First-principles data

Q: What does DFT-r2SCAN give for MoCr3Si4 (space group R3)?
A: The volume is 13 Å³/atom.

Task: estimate the MACE-MPA-0 (machine-learned potential) result for Sn5Ge3 (space group Cm) (Cm order with 50% unlike pairs).
Answer: formation energy 0.0 eV/atom

Task: estimate the MACE-MPA-0 (machine-learned potential) result for InGaTe3 (space group P63/mmc).
Answer: formation energy -0.1 eV/atom

Q: What does DFT (LDA) give for W3Mn3Pt2 (space group P-6m2) (+1.5% (11-20) biaxial strain)?
A: The density of states within about 0.2 eV of the Fermi level is 0.957 states/eV per atom.